Calculated properties

3C-SiC, point defect B_C, 3C polytype, charge 0, spin 1/2, about C1 symmetry, nucleus: C with 4 Si at 1.89 to 1.91 Å, 3.04 Å from the atom with the most spin by HSE -> principal ¹³C hyperfine coupling constant of smallest magnitude 7.08 MHz, ¹³C hyperfine principal value A2 (intermediate in magnitude) 7.19 MHz, largest-magnitude principal value of the ¹³C hyperfine tensor 27.8 MHz, core-polarization contribution to the ¹³C isotropic hyperfine coupling constant -7.55 MHz
C (Fd-3m), N on C's site next to a vacancy of C, charge -2, spin 1/2, about Cs symmetry, nucleus: C with 4 C at 1.51 to 1.56 Å, 1.51 Å from the atom with the most spin, mean of 2 alike by HSE -> principal ¹³C hyperfine coupling constant of smallest magnitude -5.72 MHz, ¹³C hyperfine principal value A2 (intermediate in magnitude) -10.7 MHz, largest-magnitude principal value of the ¹³C hyperfine tensor -11.0 MHz, core-polarization contribution to the ¹³C isotropic hyperfine coupling constant 1.08 MHz
diamond cubic Si, C_Si-Nᵢ, charge 0, spin 1/2, about C1 symmetry, nucleus: C with 4 Si at 1.91 to 2.01 Å, part of the defect, 1.91 Å from the atom with the most spin by HSE -> principal ¹³C hyperfine coupling constant of smallest magnitude 28.9 MHz, ¹³C hyperfine principal value A2 (intermediate in magnitude) 29.4 MHz, largest-magnitude principal value of the ¹³C hyperfine tensor 36.7 MHz, core-polarization contribution to the ¹³C isotropic hyperfine coupling constant -1.09 MHz